Computed values

According to r²SCAN, NbPt5Zn4 (space group P4/mmm, No. 123) has a width of the hyperbolic frequency range of 0.00 eV and an average interband contribution to Im(ε) in the 800–2500 nm range of 38. According to r²SCAN, Hf2IrGa3 (space group Cm) has a stiffness coefficient c11 of 257 GPa, a stiffness coefficient c12 of 115 GPa, a stiffness coefficient c13 of 91.2 GPa, a stiffness coefficient c22 of 226 GPa, a stiffness coefficient c23 of 133 GPa and a stiffness coefficient c33 of 205 GPa. According to r²SCAN, MnCu3Zn6 (space group P21/m, No. 11) has a mean atomic volume of 13.1 A^3/atom. According to r²SCAN, CaY2Rh9 (space group R-3m, No. 166) has a ΔE_f of -0.50 eV per atom. At the r²SCAN level, Fr2AlTe3O12 (space group R-3m) shows a distance between the nearest tellurium and oxygen atoms of 1.87 angstrom, a distance between the nearest aluminum and oxygen atoms of 1.90 angstrom and a distance between the nearest francium and oxygen atoms of 3.10 angstrom. According to r²SCAN, Sr2ZnAl2 (space group Immm, No. 71) has an interband contribution to ε_2 at 0.5 eV of 26, an interband contribution to ε_2 at 0.75 eV of 18, an interband contribution to ε_2 at 1 eV of 38, an interband contribution to ε_2 at 1.25 eV of 30, an interband contribution to ε_2 at 1.5 eV of 19 and an interband contribution to ε_2 at 2 eV of 17. According to r²SCAN, Mg2Rh5SnB2 (space group P4/mbm, No. 127) has a product of resistivity and electron mean free path along the least favourable axis of 38.5 ×10⁻¹⁶ Ω m². According to r²SCAN, Pb4O(PO4)2 (space group P21/c, No. 14) has an O 2p orbital occupancy per atom of 5.0 and a band center ε_2p − E_VBM of occupied O states of -2.81 eV.